Calculated properties

Calculations on a surface Zn atom (bonded to O and 2 F, and to 2 F of the adsorbate; 2.7 Å below the adsorbate-free surface's top heavy atom) beside reacted NF3 (split into NO (with O from the slab, with no bond to the surface) and 3 × F (on Zn)) on fluorinated wurtzite ZnO(10-10) with 11.9 F per nm² (coverage 0.75 per nm²) with PBEsol ΔSCF on r2SCAN+rVV10 geometries (remark: its lab check passed, but had no case like this; the surface is metastable, as it has a lower form; other products may be lower) yield a zinc 2p3/2 core-electron binding energy shift (ΔCEBE) from the same level in the substrate of 0.71 eV.